When As2Te2S (R-3m) is calculated with r²SCAN+rVV10, the G is 23 GPa and the modulus of elasticity in tension is 58 GPa.